First-principles data

## hydroxylated (001) surface of monoclinic HfO$_2$ with 7.6 bridging OH groups per nm², O atom (bonded to H and O, and to Hf of the surface) of intact adsorbed H2O2, adsorption density 0.95 nm⁻²
r²SCAN+rVV10 results
bonded O–H distance: 0.97 Å
d_O-O: 1.47 Å
adsorbate–substrate bond distance d(O–Hf): 2.37 Å
vertical offset Δz from the highest non-H atom of the pre-adsorption surface: 0.9 Å

## 6-atom Sb nanocluster on the (101) face of α-cristobalite SiO$_2$ carrying 2.4 Me3SiO groups/nm² and 2.4 OH groups/nm², lowest-energy flat-lying configuration
r²SCAN+rVV10 results
remark: the flat form isn't level
min. d(Sb–Sb), intracluster: 2.66 Å
nearest-neighbour distance to surface H: 3.24 Å
Σq_Bader over the cluster atoms: 0.08 e
sum of the Hirshfeld spin moments of the cluster atoms: 0.0 μ_B
cluster/support interaction energy with the isolated cluster kept at its adsorbed geometry (positive for attraction): 0.56 eV